First-principles data

compound  space group  method  result
tetragonal TiHfSi$_{2}$O$_{8}$  #119  LDA  volume per atom 10 A^3/atom
NbAl2  Cmmm  AM05  electronic density of states near the Fermi level (within about 0.2 eV) 0.440 states/eV per atom